DFT results

Crystal	Case	Theory	Remark	Result
the reactant complex of the gas-phase oxidative addition Rh(EtCp) + HCl → RhH(EtCp)Cl	triplet	ωB97M-V//ωB97X-D3(BJ)	not checked against measurements	enthalpy at 298 K with respect to the infinitely separated reactants -46.7 kJ mol⁻¹
S-covered Cu(111) at a coverage of 18.2 S atoms/nm², starting from the clean surface	reaction S(g) → S(surface), 0.66 nm² supercell	r²SCAN+rVV10	this method missed its lab check; a rebuilt layer, which a real surface needn't reach	average ΔE of reaction over the coverage range from zero to the present coverage -3.93 eV
amorphous TiO$_{2}$ film surface with an areal OH density of 4.1/nm²	reaction C4H9S* → C4H8 + S* + H* at a full inhibitor layer of butanethiol (bound by BuSH + OH* → C4H9S* + H2O; 2.7 per nm²), surface cell area 1.46 nm²	ωB97M-V//r²SCAN+rVV10	r2SCAN+rVV10 missed its lab check on layers' densities and losses; one patch of a glass that a learned potential made; other bonds change too	reaction energy before product desorption 1.23 eV; ΔE$_{rxn}$ (separated products) 1.94 eV; ΔE$_{des}$ (gaseous product) 0.71 eV
Pca2₁ HfO$_{2}$ with 3.12% Sr on cation sites, compensated by vacancies on 1.56% of O sites	(111) film with ε$_{xx}$ = ε$_{yy}$ = +3% in the film plane, one Hf$_{31}$SrO$_{63}$ SQS supercell, homogeneous reversal via space group Pbcm, O atoms traversing the cation planes	PBEsol	not checked against measurements	polarization reversal barrier 169.1 meV per formula unit; energy difference between the reversed and initial states at fixed dopant positions -3.6 meV per formula unit; c-axis spontaneous polarization, half the polarization change on switching 74.5 μC/cm²
the reactant complex of the gas-phase oxidative addition MoCp2 + SiH4 → MoH(SiH3)Cp2	triplet	ωB97X-D3(BJ)	-	entropy difference ΔS vs. free reactants (298 K, 1 bar) -98.9 J/(mol K); net Hirshfeld charge on the first reactant moiety 0.02 e; net spin population (α − β) on the first reactant moiety 1.99
the gas-phase ligand exchange TiBr4 + SiH2Cl2 → TiBr3Cl + SiH2BrCl	-	PW6B95-D3(BJ)//ωB97X-D3(BJ)	not checked against measurements	Δ$_{r}$H(298 K) 6.6 kJ mol⁻¹
the gas-phase reaction ZrCl4(C2H4) → ZrCl4 + C2H4	-	PBE0-D3(BJ)	not checked against measurements	bond dissociation enthalpy (BDE) at 298 K 20.8 kJ mol⁻¹; ΔrS(298 K, 1 bar) 125 J/(mol K)
amorphous SiO2	reaction Si-O + NH3 → Si-NH2 + H-O of one molecule with one Si-O bond, at one 1.63 Å bond picked as typical, with the attacked Si bonded to 4 O, and the leaving O to 2 Si at an angle of 125° to the bond	r²SCAN+rVV10	a learned potential made the glass	calculated Γ-point band gap of the cell before the molecule is introduced 6.22 eV; calculated supercell band gap at Γ with the unreacted molecule nearby 4.55 eV; calculated gamma-point energy gap of the simulation cell at the TS geometry 4.78 eV; calculated Γ-point electronic gap of the cell in the reaction's final state 5.84 eV